Calculated properties

formula  symmetry  method  result
HfTiSn2C4  P3m1  PET-MAD-S 1.6+D3(BJ) (machine-learned potential)  elastic constant C44 45.21 GPa; Hill-averaged Poisson ratio 0.323; longitudinal sound velocity vl (polycrystalline) 5.775 km/s; transverse wave speed cT in a polycrystalline solid 2.956 km/s; Debye temperature derived from elastic moduli 398.6 K
ZnAs2Te  R3m, no. 160  rev-vdW-DF2  mh* (harmonic average over directions) 0.228 m0